According to N12, the point defect V_Fe⁰ in alpha-FeSO4 (#63) (36-atom cell, from the pure elements) (remark: doubtful: it includes the strain energy of another functional's geometry) has an E_f of 0.85 eV. According to PET-OMat-S (machine-learned potential), the point defect V_Cu⁰ (site 1 of 2) in Al3 Cu4 Zn1 (#51) (32-atom cell, from the pure elements) has an E_f of 0.65 eV. At the DFT-PBEsol level, the point defect V_Cu⁰ in a sheet of Al1 Cu1 Te2 (36-atom cell, from the pure elements) shows an E_f of 0.26 eV. At the DFT-HSE06 level, a neutral C vacancy in LaCoC (P42/mmc) (24-atom cell, from the pure elements) (remark: doubtful: it includes the strain energy of another functional's geometry) shows an E_f of -3.23 eV. At the PET-OMAD-S (machine-learned potential) level, the point defect V_Te⁰ (next to 2 In) in Ga2 In2 S1 Te5 (#8) (30-atom cell, from the pure elements) shows an E_f of 0.68 eV. At the DFT-PBEsol level, the point defect Zr_i⁰ in C1 Se1 Ti1 Zr1 (#187) (32-atom cell, from the pure elements) shows an E_f of 8.11 eV. At the MACE-MPA-0 (machine-learned potential) level, the point defect V_Pd⁰ in Cu1 In1 Pd1 Rh1 (#216) (32-atom cell, from the pure elements) shows an E_f of 1.15 eV. At the DFT-PBEsol level, the point defect V_Zn⁰ in Cd2 Mg1 O4 Zn1 (#10) (32-atom cell, from the pure elements) shows an E_f of 4.35 eV. At the DFT-r2SCAN level, a neutral O interstitial in V3P (Pm-3n) (32-atom cell, V-rich) shows an E_f of -0.27 eV. According to DFT (LDA), a neutral Ga vacancy in Li2TlGaSe4 (I-4) (64-atom cell, from the pure elements) (remark: doubtful: it includes the strain energy of another functional's geometry) has an E_f of 4.13 eV. At the DFT-HSE06 level, a neutral He interstitial in TlCu2InCl6 (R-3) (40-atom cell, from the pure elements) (remark: doubtful: it includes the strain energy of another functional's geometry) shows an E_f of 0.10 eV. At the DFT (LDA) level, the point defect Ga_Al⁰ in Al1 Be1 Ga1 Te4 (#82) (35-atom cell, from the pure elements) (remark: doubtful: it includes the strain energy of another functional's geometry) shows an E_f of 0.31 eV. According to DFT-HSE06, the point defect V_Mg⁰ in In3 Mg2 Mn1 S8 (#166) (28-atom cell, from the pure elements) (remark: doubtful: it includes the strain energy of another functional's geometry) has an E_f of 4.74 eV. According to PET-OMat-S (machine-learned potential), the point defect V_B⁰ in B1 Pd6 Y2 (#225) (36-atom cell, from the pure elements) has an E_f of -0.31 eV. At the r2SCAN+SOC level, the point defect V_Pd⁰ (next to 1 Au and 11 Pd) in Au1 Pd4 (#71) (35-atom cell, Pd-rich) (remark: doubtful: it includes the strain energy of another functional's geometry) shows an E_f of 1.28 eV. At the DFT-r2SCAN level, the point defect Sn_Pt⁰ (site 1 of 2) in a sheet of Pt3 S8 Sn1 (36-atom cell, from the pure elements) shows an E_f of -0.32 eV. At the DFT-r2SCAN level, the point defect V_N⁰ in Ca3 Ge1 N3 (#148) (28-atom cell, from the pure elements) shows an E_f of 2.10 eV. At the r2SCAN+D3(BJ)+SOC level, the point defect V_Zr⁰ (site 1 of 5) in C3 Hf2 N4 Zr5 (#8) (42-atom cell, from the pure elements) (remark: doubtful: it includes the strain energy of another functional's geometry) shows an E_f of 8.15 eV. At the DFT-r2SCAN level, the point defect P_Ga⁰ in Ga1 In1 P1 Sb1 (#24) (32-atom cell, from the pure elements) shows an E_f of 2.35 eV. According to DFT-PBEsol, the point defect V_In⁰ in B2 In3 Rh6 Sn2 (#189) (26-atom cell, from the pure elements) has an E_f of 2.86 eV. According to PET-OMAD-S (machine-learned potential), a neutral Ti interstitial in Ti4N3 (Cmmm) (28-atom cell, N-rich) has an E_f of 10.21 eV. According to DFT-PBEsol, a neutral Ge vacancy (site 2 of 3) in La2PdCu3Ge4 (P-4m2) (30-atom cell, from the pure elements) has an E_f of 1.48 eV. At the GAM level, the point defect V_In⁰ (site 3 of 3) in Ga2 In3 N5 (#8) (30-atom cell, from the pure elements) (remark: doubtful: it includes the strain energy of another functional's geometry) shows an E_f of 4.73 eV. At the DFT-r2SCAN level, a neutral vanadium-on-Te antisite in Cu3 S2 Te2 V1 (#35) (32-atom cell, from the pure elements) shows an E_f of 4.09 eV.